First-principles data

Pt3Si4 (platinum silicide) (space group C2/m, no. 12) was studied in OFR2, where its electronic density of states near the Fermi level (within about 0.2 eV) equals 0.340 states/eV per atom.

V2Se (vanadium selenide) (space group P4/nmm, no. 129) (+0.8% [001] uniaxial strain) was studied in TPSS, where its electronic density of states near the Fermi level (within about 0.2 eV) equals 0.827 states/eV per atom.

Mg2SnHg2S5 (magnesium tin mercury sulfide) (space group R3m, no. 160) (at a pressure of 12 GPa) was studied in HSE06 hybrid DFT, where its electronic density of states near the Fermi level (within about 0.2 eV) equals 0.117 states/eV per atom.

intermetallic FePt2Ni (space group P4/mmm, no. 123) (shear strain of +4.5% between the [110] and [001] directions) was studied in DFT-LDA, where its electronic density of states near the Fermi level (within about 0.2 eV) equals 1.080 states/eV per atom, its ⟨vF⟩ equals 2.861 10⁵ m/s, its spin polarisation in the vicinity of the Fermi level equals -52.67 %, its maximum local spin moment equals 2.929 μB, its strain-induced change in total energy equals 11.11 meV/atom and its shear stress equals 6.156 GPa.

intermetallic W4CoAl3 (space group Cm, no. 8) (in the Ti4CoAl3 lattice) was studied in DFT (PBEsol), where its electronic density of states near the Fermi level (within about 0.2 eV) equals 0.757 states/eV per atom, its spin polarisation in the vicinity of the Fermi level equals 3.85 % and its maximum local spin moment equals 0.627 μB.

Within HSE12s, intermetallic RuCuAl4 (space group C2/m, no. 12) is found to have an electronic density of states near the Fermi level (within about 0.2 eV) of 0.181 states/eV per atom.

Ga3BP2Sb2 (space group Cm) (+1.5% shear strain between [100] and [010]) was studied in WC, where its electronic density of states near the Fermi level (within about 0.2 eV) equals 0.047 states/eV per atom.

Within WC, intermetallic FeCo2Ga3 (space group P4/mmm, no. 123) is found to have an electronic density of states near the Fermi level (within about 0.2 eV) of 0.649 states/eV per atom and a maximum local spin moment of 0.001 μB.

FeMnPtPd2Ni3 (space group Pm, no. 6) (at a pressure of 1.5 GPa) was studied in DFT (PBEsol), where its electronic density of states near the Fermi level (within about 0.2 eV) equals 0.946 states/eV per atom, its spin polarisation in the vicinity of the Fermi level equals -51.03 % and its maximum local spin moment equals 3.411 μB.

Within r2SCAN meta-GGA, intermetallic Co2AlSn2 (space group P-3m1, no. 164) ((10-10) biaxial strain, ε = +2%) is found to have an electronic density of states near the Fermi level (within about 0.2 eV) of 0.341 states/eV per atom, a strain-induced change in total energy of 9.682 meV/atom and a mean in-plane normal stress in the tension-positive convention of 4.803 GPa.

Within LAK, PdPt2Si4 (palladium platinum silicide) (space group R-3m, no. 166) is found to have an electronic density of states near the Fermi level (within about 0.2 eV) of 0.294 states/eV per atom.

intermetallic TaV4W5 (space group P4/mmm, no. 123) was studied in DFT-LDA, where its electronic density of states near the Fermi level (within about 0.2 eV) equals 0.779 states/eV per atom.

ScTaPt4Ga2 (space group P-6m2) (at 6 GPa) was studied in HSE06 hybrid DFT, where its electronic density of states near the Fermi level (within about 0.2 eV) equals 0.337 states/eV per atom.

Within MS0, intermetallic Ti2Ta5 (space group R-3m, no. 166) is found to have an electronic density of states near the Fermi level (within about 0.2 eV) of 1.621 states/eV per atom.

Within rSCAN, intermetallic Nb5Mn (space group P4/mmm, no. 123) is found to have an electronic density of states near the Fermi level (within about 0.2 eV) of 0.923 states/eV per atom.

Within TM, intermetallic Nb2Ru3Mo4 (space group P-3m1, no. 164) is found to have an electronic density of states near the Fermi level (within about 0.2 eV) of 1.051 states/eV per atom.